When a gold dopant on a platinum site (Au_Pt) (site 3 of 4) in tetragonal Zn2Pt9Hf in P4/mmm (sublattice concentration 1/18) is calculated with r2SCAN, the lattice constant a is 3.960 Å, the lattice constant c is 11.70 Å, the mean distance from the doped site to its 12 nearest neighbours is 2.790 Å and the change in volume per atom is 0.618 %.

We ran r2SCAN+rVV10 on a titanium dopant on a vanadium site (Ti_V) (5-fold site) in tetragonal V4N3 in I4/mmm (sublattice concentration 1/20) and found that its substitution energy is -1.24 eV.

When tetragonal MgBa2F6(1 0 0) surface in I4/mmm (t_film = 4.0 Å) is calculated with HSE06, the calculated smallest direct gap is 8.279 eV.

When trigonal Zn2Pt7 in P-31m is calculated with PET-OMAD-S (machine-learned potential), the formation energy is -0.27 eV per atom.

We ran r2SCAN on a neutral Cr-on-Nb antisite in CrNbCN in R3m (28-atom cell) and found that its density of states within about 0.4 eV of the Fermi level is 0.223 states/eV per atom, its spin polarisation near the Fermi level is -37.15 %, its net spin moment of the cell is 19.08 μB and its largest spin moment on one atom is 2.476 μB.

When a sheet of Ge2SnF8 in C2/m (3 layers) is calculated with LDA, the ionization energy is 7.32 eV.

When rhombohedral Pd4Sc2LaMg(11-20) surface in R-3m (t_film = 6.8 Å) is calculated with PET-OMAD-S (machine-learned potential), the surface energy is 1.16 J/m².

We ran PBEsol on a neutral aluminum monovacancy (V_Al) in cubic AlInZr6 in Pm-3 (32-atom host supercell) and found that its density of states within about 0.4 eV of the Fermi level is 1.141 states/eV per atom.

We ran r2SCAN+rVV10 on the (10-11) surface of Hf6Zn7 in R-3m (13.3 Å film) and found that its work function is 3.83 eV.

When monoclinic Ir2P3N in P2_1 is calculated with PBEsol, the energy of mixing from IrN2 and IrP2 in the P21/c structure is 166.4 meV/atom and the hole mass (harmonic mean over directions) is 0.311 m_e.

When hexagonal AlAu5 in P-62m is calculated with MACE-MPA-0 (machine-learned potential), the volume is 17.6 Å³ per atom.

When a bismuth dopant on a niobium site (Bi_Nb) (site 2 of 2) in β-Pt3Nb (sublattice concentration 1/8) is calculated with PBEsol, the density of states within about 0.4 eV of the Fermi level is 0.548 states/eV per atom.

When neutral oxygen at an interstitial site (O_i) in orthorhombic Rb2As3 in Fmmm (Rb-rich limit, 30-atom supercell) is calculated with PBEsol, the formation energy is -1.99 eV.

We ran optB88-vdW on rock-salt GaP in Fm-3m and found that its density of states within about 0.4 eV of the Fermi level is 0.500 states/eV per atom.

We ran PBEsol on rhombohedral Cu2AgCo(11-20) surface in R3m (t_film = 3.9 Å) and found that its surface energy is 1.65 J/m².

When a (110)-oriented film of Zn4Cr (~13 Å thick ({210} of the parent cubic lattice), outermost Zn replaced by Cu) is calculated with r2SCAN, the density of states within about 0.2 eV of the Fermi level is 0.322 states/eV per atom and the spin polarisation near the Fermi level is -13.70 %.

We ran PBEsol on an arsenic dopant on a selenium site (As_Se) (site 2 of 2) in orthorhombic ZnMgSe2 in Pmc2_1 (sublattice concentration 1/16) and found that its net spin moment of the cell is 1 μB and its largest spin moment on one atom is 0.311 μB.

We ran PET-MAD-S 1.6 (machine-learned potential) on orthorhombic WCs2OBr3Cl2 in Fmm2 and found that its volume is 32.5 Å³ per atom.

When rhombohedral Mo4C3(11-20) surface in R3m (t_film = 7.5 Å) is calculated with r2SCAN, the mean distance to the nearest neighbour is 2.045 Å, the distance between the film's outermost nuclei is 6.293 Å and the shortest distance between two atoms is 1.961 Å.

We ran HISS on monoclinic CoCuBaF6(1 0 0) surface in C2 (t_film = 8.4 Å) and found that its electron affinity is 5.39 eV.

We ran vdW-DF2 on Rb3Te2Se in P3 and found that its volume is 47.9 Å³ per atom.

We ran PBEsol on a (0001)-oriented film of Nb5Ta2 (slab thickness ca. 13 Å, Miller indices {111} referred to the underlying cubic lattice) and found that its lattice constant a is 4.629 Å, its mean distance to the nearest neighbour is 2.715 Å and its height between the outermost atoms is 11.60 Å.

We ran PBEsol on a cesium dopant on a rubidium site (Cs_Rb) in orthorhombic HfAg2Rb2S4 in C222 (sublattice concentration 1/8) and found that its calculated widest gap near the Fermi level is 1.889 eV and its calculated gap between filled and empty levels is 1.889 eV.

When a neutral phosphorus-on-gallium antisite (P_Ga) (site 1 of 5) in monoclinic AlGa5NP5 in Pm (supercell size: 24 atoms, reference: pure elements) is calculated with r2SCAN, the formation energy is 2.80 eV.